DFT results

diplatinum silicide (Pt$_2$Si) (I4/mmm), (001) cleavage, split across an interplanar gap of 1.49 Å, exposing silicon on one face and platinum on the opposite face; RPBE on rescaled r²SCAN geometries (remark: not checked against measurements); relaxed work of separation (both faces together, in the 1×1 cell) 2.97 J/m²; rigid work of separation (both faces together, unrelaxed) 3.12 J/m²; peak traction (in rigid separation, estimated at r2SCAN's peak opening) 23.6 GPa
zirconium nitride (ZrN) (Fm$\bar{3}$m), (111) cleavage, cleaved along a stepped path, lateral cell parameters 6.49 Å, 6.49 Å and 60°; PBEsol on rescaled r²SCAN geometries (remark: not checked against measurements; may be of another magnetic state); relaxed work of separation (both faces together, for the lowest structure found in r2SCAN) 5.56 J/m²
silica (SiO$_2$) (P3$_1$21), (10$\bar{1}$0) cleavage, α-quartz structure, a corrugated cut whose sides interlock by 1.15 Å, with O outermost on both sides, reconstructed in a cell of 7.31 × 7.31 Å at 96°; HSE06 on r²SCAN geometries (remark: not checked against measurements; the slab may have begun to change phase, so it may depend on the thickness; may depend on the slab's thickness); relaxed work of separation (both faces together, for the lowest structure found in r2SCAN) 1.788 J/m²
hafnia (HfO$_2$) (Pca2$_1$), (100) cleavage, polar orthorhombic structure, axes b < c < a, cut between atomic planes 0.17 Å apart, with O outermost on both sides, reconstructed in a cell of 7.13 × 7.13 Å; r²SCAN (remark: not checked against measurements; may depend on the slab's thickness; not fully relaxed); relaxed work of separation (both faces together, for the lowest structure found in r2SCAN) 3.38 J/m²
rhodium metal (Rh) (Fm$\bar{3}$m), (111) cleavage through a layer of substitutional S on Rh sites, S areal density 4.0 nm⁻², i.e. 1 per 4 in-plane primitive cells, uncharged cell, interlayer spacing 2.19 Å at the cut; RPBE on rescaled r²SCAN geometries (remark: not checked against measurements; may be of another magnetic state); relaxed work of separation (both faces together) 2.69 J/m²
NiAl3 (Pnma), cleavage on the (001) plane, cementite-type structure, axes c < a < b, cut between atomic planes 1.10 Å apart, with Al outermost on both sides; PBEsol on rescaled r²SCAN geometries (remark: not checked against measurements); relaxed work of separation (both faces together, in the 1×1 cell) 3.03 J/m²; rigid work of separation (both faces together, unrelaxed) 3.28 J/m²; peak traction (in rigid separation, estimated at r2SCAN's peak opening) 20.5 GPa
titanium disilicide (TiSi$_2$) (Cmcm), (100) cleavage, C49 structure, axes a < c < b, cut through an atomic plane whose atoms are split between the two faces, 1 Ti + 1 Si per cell outermost on one face and 1 Ti + 3 Si per cell on the other; RPBE on rescaled r²SCAN geometries (remark: not checked against measurements); relaxed work of separation (both faces together, in the 1×1 cell) 3.53 J/m²
Ir (Fm-3m), cleavage through a sheet of Zn on Ir sites in the (111) plane, 3.91 Zn per nm² or 1 per 4 primitive cells of the plane, neutral cell, cut between atomic planes 2.22 Å apart; r²SCAN+rVV10 on r²SCAN geometries (remark: not checked against measurements); relaxed work of separation (both faces together) 5.70 J/m²
GaNi (Pm$\bar{3}$m), (110) cleavage, separated between two adjacent mixed Ni–Ga layers, originally 2.03 Å apart; r²SCAN (remark: not checked against measurements); relaxed work of separation (both faces together, in the 1×1 cell) 2.42 J/m²; rigid work of separation (both faces together, unrelaxed) 2.70 J/m²; peak traction (in rigid separation) 20.6 GPa; opening at the peak traction 0.45 Å; rigid work of separation per broken bond 0.25 eV
BeCu (Pm$\bar{3}$m), (111) cleavage, split across an interplanar gap of 0.77 Å, exposing copper on one face and beryllium on the opposite face; r²SCAN (remark: not checked against measurements); relaxed work of separation (both faces together, in the 1×1 cell) 4.54 J/m²; rigid work of separation (both faces together, unrelaxed) 5.01 J/m²; peak traction (in rigid separation) 28.8 GPa; opening at the peak traction 0.6 Å; rigid work of separation per broken bond 0.32 eV
Al$_3$Pd$_2$ (P$\bar{3}$m1), (11$\bar{2}$0) cleavage, D5₁₃, cleaved between planes 2.11 Å apart, Pd and Al outermost on both faces; PBEsol on rescaled r²SCAN geometries (remark: not checked against measurements); relaxed work of separation (both faces together, in the 1×1 cell) 3.10 J/m²; rigid work of separation (both faces together, unrelaxed) 3.18 J/m²; peak traction (in rigid separation, estimated at r2SCAN's peak opening) 20.6 GPa
boron phosphide (BP) (F$\bar{4}$3m), (110) cleavage, separated between two adjacent mixed B–P layers, originally 1.60 Å apart; PBEsol on rescaled r²SCAN geometries (remark: not checked against measurements); relaxed work of separation (both faces together, in the 1×1 cell) 4.41 J/m²; rigid work of separation (both faces together, unrelaxed) 6.04 J/m²; peak traction (in rigid separation, estimated at r2SCAN's peak opening) 45.7 GPa
Os (P63/mmc), cleavage on the (0001) plane, cut between atomic planes 2.16 Å apart; r²SCAN (remark: not checked against measurements); relaxed work of separation (both faces together, in the 1×1 cell) 6.45 J/m²; rigid work of separation (both faces together, unrelaxed) 6.67 J/m²; peak traction (in rigid separation) 49.0 GPa; opening at the peak traction 0.45 Å; rigid work of separation per broken bond 0.90 eV
SrF2 (Fm-3m), cleavage on the (110) plane, fluorite-type structure, cut between atomic planes 2.05 Å apart, with Sr and F outermost on both sides; r²SCAN+rVV10 on r²SCAN geometries (remark: not checked against measurements); relaxed work of separation (both faces together, in the 1×1 cell) 1.495 J/m²; rigid work of separation (both faces together, unrelaxed) 1.677 J/m²; peak traction (in rigid separation, estimated at r2SCAN's peak opening) 10.9 GPa
ZnTe (F-43m), cleavage on the (100) plane, cut between atomic planes 1.53 Å apart, with Zn outermost on one side and Te on the other; r²SCAN (remark: not checked against measurements; the clean faces are a reconstruction, which may need heat to form; may depend on the slab's thickness); relaxed work of separation (both faces together, in the 1×1 cell) 2.46 J/m²
IrSi (Pnma), cleavage on the (101) plane, MnP-type structure, axes b < a < c, cut between atomic planes 0.98 Å apart, with Si outermost on both sides; RPBE on rescaled r²SCAN geometries (remark: not checked against measurements); relaxed work of separation (both faces together, in the 1×1 cell) 3.30 J/m²; rigid work of separation (both faces together, unrelaxed) 3.98 J/m²; peak traction (in rigid separation, estimated at r2SCAN's peak opening) 32.1 GPa